DFT results

Q: What does MACE-MPA-0 (machine-learned potential) give for ScGaLa2O6 [P4/mmm]?
A: The formation energy is -3.1 eV atom⁻¹.

Q: What does MACE-MPA-0 (machine-learned potential) give for CoMnSb2As2 [Pm]?
A: The formation energy is -0.1 eV atom⁻¹.

Q: What does revTPSS give for ScY2AlN4 [P-42m]?
A: The formation energy is -1.3 eV atom⁻¹.

Q: What does PET-MAD-S 1.6 (machine-learned potential) give for Hf4S5TeSe2 [Cm]?
A: The formation energy is -1.6 eV atom⁻¹.